DFT results

Crystal	Symmetry	System	Method	Remark	Result
Nb₄N₃ (niobium nitride)	No. 139	F interstitial migration, in its stable configuration F displaces N and occupies its site, at the highest-energy transition state for 3D diffusion, F coordinated by 4 Nb and 3 N, host N off its regular sites	r²SCAN	-	partial charge on fluorine from Bader analysis -0.82 e; volume of the F atom's Bader basin 8.0 Å^3
La₃Cd₂As₆ (lanthanum cadmium arsenide)	No. 12	r2SCAN-optimized geometry with lattice parameters b < c < a	PBEsol + Boltzmann transport with a constant mean free path	the same calculation in r2SCAN missed its lab check; the mean Hall coefficient's sign depends on the scattering that is assumed; so anisotropic that a polycrystal's value can lie far from the mean; numerically unsure, as it hardly conducts in one direction	Hall carrier concentration nH at 295 K (from the magnitude of the mean RH) 0.412 ×10²² cm⁻³
the reaction Ni(Me-amd)2* → Ni(Me-amd)* + Me-amd* on Al/Ni-terminated NiAl(110) precovered with 12.2 Al per nm²	-	1.64 nm² cell, Me-amd: N,N'-dimethylacetamidinate	r²SCAN+rVV10//rev-vdW-DF2	the same calculation in rev-vdW-DF2 missed its lab check on clean surfaces' barriers; the barrier may be far too high, as the top wasn't joined to the reactant; no saddle, as the path falls straight to the products; further bonds break past the saddle	apparent barrier along the proposed path, referenced to the gas-phase reactant -4.48 eV
As₂Se₃ in non-crystalline form	-	one NO molecule, at the migration bottleneck of one glass model, centred 1.89 Å from the nearest atom before gas insertion, tightest contact 2.17 Å from guest N to host As	PBE0-D3(BJ) on r²SCAN+rVV10 geometries	not checked against measurements; a learned potential made the glass; the search can miss sites where the gas takes an electron or reacts; what the saddle joins is unconfirmed; the gas is partly an ion, which semilocal DFT favours	overall permeation barrier along the optimal minimum-energy path (MEP) through the glass, referenced to the isolated gas species 0.72 eV; diffusion barrier (highest point on the lowest-barrier path through the glass, relative to the lowest-energy site) 0.94 eV